Simulation summary

Within GGA-PBEsol, ScInO₃ (No. 148) is found to have an elastic Debye temperature of 517.5 K. The (10-10) surface of MgZnO2 (R-3m) (3.5 Å film) was studied in GGA-PBE, where its electron affinity equals 4.1 eV. Within optB88-vdW, a neutral Sb vacancy (next to 1 Al and 3 Ga) in Ga4AlAs2Sb3 (R3m) (30-atom cell) is found to have a density of states within about 0.4 eV of the Fermi level of 0.164 states/eV per atom. The (001) face of CrCo₂ (No. 139) (10.3 Å thick) was studied in PET-OMat-S (machine-learned potential), where its surface energy equals 2.7 J/m2. The (110) face of BiNbTe₄ (No. 74) (5.7 Å thick) was studied in MS2, where its electron affinity equals 4.6 eV. The (110) face of Pt₃Cu (No. 47) (9.0 Å thick) was studied in GGA-PBE, where its work function equals 5.5 eV. A (001)-oriented film of SiO₂ (roughly 8 Å in thickness, outermost Si sites occupied by Hf) was studied in GGA-PBE, where its calculated smallest direct gap equals 0.981 eV. Within rev-vdW-DF2, a two-dimensional (2D) nanosheet of MoSeTe (No. 186) (thickness of 2 layers) (remark: doubtful) is found to have an electron affinity of 3.7 eV.